DFT results

Within DFT-r2SCAN, LaMn4Si2 [No. 65] (remark: metallic, and in good metals electrons carry most of the heat) is found to have a ratio of bulk to shear moduli (K/G) of 1.25, a longitudinal acoustic velocity of 5.53 km/s, a transverse wave speed cT of 3.44 km/s, a Debye velocity of 3.79 km/s, a Debye temperature TD of 433 K and a minimum lattice thermal conductivity of 1.0 W m⁻¹ K⁻¹.